Computed values

C7H4FeN3O2S2 [No. 2]
functional: r2SCAN+rVV10
shear modulus: 4.9 GPa
E: 12.9 GPa
Poisson's ratio ν: 0.33
volumetric mass density: 1.99 g/cm^3
modulus of hydrostatic compression: 11.9 GPa
universal elastic anisotropy index: 4.5

Cu13CrGe3S16 [P-43n]
functional: r²SCAN
shear modulus: 36.3 GPa
E: 95.2 GPa
Poisson's ratio ν: 0.31
volumetric mass density: 4.61 g/cm^3
modulus of hydrostatic compression: 83.5 GPa
universal elastic anisotropy index: 0.64

Y6BiP3Se2 [C2/m]
functional: r²SCAN
shear modulus: 53.2 GPa
E: 131 GPa
Poisson's ratio ν: 0.23
volumetric mass density: 5.58 g/cm^3
modulus of hydrostatic compression: 80.9 GPa
universal elastic anisotropy index: 0.60

barium calcium antimonide (Ba2Ca3Sb4) [No. 14]
functional: r2SCAN+rVV10
shear modulus: 24.5 GPa
E: 60.0 GPa
Poisson's ratio ν: 0.22
volumetric mass density: 4.82 g/cm^3
modulus of hydrostatic compression: 35.8 GPa
universal elastic anisotropy index: 0.21

Ca3Y5S8 [R-3m]
functional: r²SCAN
shear modulus: 54.5 GPa
E: 134 GPa
Poisson's ratio ν: 0.23
volumetric mass density: 3.94 g/cm^3
modulus of hydrostatic compression: 83.9 GPa
universal elastic anisotropy index: 0.91

C2H10MoN2O10S2 [C2/c]
functional: r2SCAN+U+rVV10
shear modulus: 16.8 GPa
E: 42.4 GPa
Poisson's ratio ν: 0.26
volumetric mass density: 2.61 g/cm^3
modulus of hydrostatic compression: 28.1 GPa
universal elastic anisotropy index: 1.9

tantalum selenide (Ta2Se) [No. 12]
functional: r²SCAN
shear modulus: 69.3 GPa
E: 179 GPa
Poisson's ratio ν: 0.29
volumetric mass density: 13.2 g/cm^3
modulus of hydrostatic compression: 143 GPa
universal elastic anisotropy index: 0.14

GaAlTe2 [P-6m2]
functional: r2SCAN+rVV10
shear modulus: 16.3 GPa
E: 40.3 GPa
Poisson's ratio ν: 0.24
volumetric mass density: 4.74 g/cm^3
modulus of hydrostatic compression: 21.9 GPa
universal elastic anisotropy index: 2.3

intermetallic NbMnCoAl [No. 216]
functional: r²SCAN
shear modulus: 132 GPa
E: 329 GPa
Poisson's ratio ν: 0.25
volumetric mass density: 7.53 g/cm^3
modulus of hydrostatic compression: 217 GPa
universal elastic anisotropy index: 0.00

intermetallic La2Cu4Ga3Sn [No. 115]
functional: r²SCAN
shear modulus: 43.3 GPa
E: 112 GPa
Poisson's ratio ν: 0.29
volumetric mass density: 7.49 g/cm^3
modulus of hydrostatic compression: 91.0 GPa
universal elastic anisotropy index: 0.25

Sr2NF [No. 227]
functional: r²SCAN
shear modulus: 39.1 GPa
E: 97.0 GPa
Poisson's ratio ν: 0.24
volumetric mass density: 4.59 g/cm^3
modulus of hydrostatic compression: 62.1 GPa
universal elastic anisotropy index: 0.02

intermetallic Ba2Ir2Sn [No. 15]
functional: r²SCAN
shear modulus: 28.3 GPa
E: 74.4 GPa
Poisson's ratio ν: 0.32
volumetric mass density: 9.55 g/cm^3
modulus of hydrostatic compression: 66.0 GPa
universal elastic anisotropy index: 0.28

intermetallic La2AgAu4Ga3 [No. 115]
functional: r²SCAN
shear modulus: 17.2 GPa
E: 48.7 GPa
Poisson's ratio ν: 0.42
volumetric mass density: 10.8 g/cm^3
modulus of hydrostatic compression: 96.4 GPa
universal elastic anisotropy index: 0.61

scandium iridium gallium germanide (Sc2Ir2Ga3Ge) [No. 8]
functional: r²SCAN
shear modulus: 49.3 GPa
E: 132 GPa
Poisson's ratio ν: 0.34
volumetric mass density: 9.42 g/cm^3
modulus of hydrostatic compression: 131 GPa
universal elastic anisotropy index: 1.5

CaGeN [P4/nmm]
functional: r²SCAN
shear modulus: 56.7 GPa
E: 140 GPa
Poisson's ratio ν: 0.24
volumetric mass density: 4.42 g/cm^3
modulus of hydrostatic compression: 85.7 GPa
universal elastic anisotropy index: 0.77

intermetallic CoIr2Al3 [No. 123]
functional: r²SCAN
shear modulus: 138 GPa
E: 344 GPa
Poisson's ratio ν: 0.25
volumetric mass density: 11.4 g/cm^3
modulus of hydrostatic compression: 228 GPa
universal elastic anisotropy index: 0.03

intermetallic CaPd2Zn3 [No. 191]
functional: r²SCAN
shear modulus: 40.6 GPa
E: 107 GPa
Poisson's ratio ν: 0.32
volumetric mass density: 7.20 g/cm^3
modulus of hydrostatic compression: 94.2 GPa
universal elastic anisotropy index: 0.14

intermetallic Pt4InSn12 [No. 204]
functional: r²SCAN
shear modulus: 16.5 GPa
E: 46.3 GPa
Poisson's ratio ν: 0.40
volumetric mass density: 9.00 g/cm^3
modulus of hydrostatic compression: 81.2 GPa
universal elastic anisotropy index: 2.1

RbBa2P5O15 [No. 7]
functional: r²SCAN
shear modulus: 21.0 GPa
E: 54.1 GPa
Poisson's ratio ν: 0.29
volumetric mass density: 3.60 g/cm^3
modulus of hydrostatic compression: 41.9 GPa
universal elastic anisotropy index: 0.30

intermetallic NdBe13 [No. 226]
functional: r²SCAN
shear modulus: 127 GPa
E: 277 GPa
Poisson's ratio ν: 0.09
volumetric mass density: 3.17 g/cm^3
modulus of hydrostatic compression: 111 GPa
universal elastic anisotropy index: 0.00
experiment: density 3.126 g/cm³ (X-ray density)

Sn6Te5S [No. 12]
functional: r2SCAN+rVV10
shear modulus: 29.8 GPa
E: 74.0 GPa
Poisson's ratio ν: 0.24
volumetric mass density: 6.30 g/cm^3
modulus of hydrostatic compression: 47.8 GPa
universal elastic anisotropy index: 2.6

Ag6SeF12 [No. 148]
functional: r²SCAN
shear modulus: 9.4 GPa
E: 26.8 GPa
Poisson's ratio ν: 0.43
volumetric mass density: 5.55 g/cm^3
modulus of hydrostatic compression: 60.9 GPa
universal elastic anisotropy index: 0.47

SrPt4Ga2Al [R-3m]
functional: r²SCAN
shear modulus: 41.1 GPa
E: 110 GPa
Poisson's ratio ν: 0.33
volumetric mass density: 11.8 g/cm^3
modulus of hydrostatic compression: 101 GPa
universal elastic anisotropy index: 0.33

intermetallic SrLaMgIn [No. 216]
functional: r²SCAN
shear modulus: 21.0 GPa
E: 52.6 GPa
Poisson's ratio ν: 0.25
volumetric mass density: 4.66 g/cm^3
modulus of hydrostatic compression: 35.0 GPa
universal elastic anisotropy index: 1.5